With r2SCAN, we obtain for the (110) surface plane of Pd-Al compound Pd5Al6 [C2/m] (11.0-Å-thick slab) a work function φ of 4.31 eV.